Simulation summary

RPBE ΔSCF on r2SCAN+rVV10 geometries predicts that a C atom (bonded to 2 H, N and C) of gaseous 2-dimethylaminoethanol (Hdmae) (isolated molecule) has a core-level C 1s binding energy (from the vacuum level, calibrated to one measured line) of 291.33 eV and a core-level C 1s binding-energy shift (relative to C bonded to 4 H in gaseous CH4) of 0.49 eV.
PBEsol ΔSCF on r2SCAN+rVV10 geometries gives a C atom (in CO2; bonded to 2 O, and to O of the surface) of reacted CO2 (inserted into a surface Si-O bond) on dehydrated a-SiO2 (strained, exposed Si sites, 1.4 free OH nm⁻²) (surface concentration Γ = 0.69 nm⁻²) (remark: its lab check passed, but had no case like this; one small patch, and a learned potential made the glass; the surface is metastable, as it has a lower form; other products may be lower; less sure, as electrons probably drifted into a level that the hole pulls down) a core-level C 1s binding energy (from the vacuum level of the adsorbate-free surface, calibrated to one measured line) of 296.16 eV.